Compound; Symmetry; Theory; Im ε_inter at ħω = 0.5 eV; Im ε_inter at ħω = 0.75 eV; Im ε_inter at ħω = 1 eV; Im ε_inter at ħω = 1.25 eV; Im ε_inter at ħω = 1.5 eV; Im ε_inter at ħω = 2 eV
Sc2CoNiGa10; P4/mmm; DFT (r2SCAN); 41; 27; 29; 29; 25; 29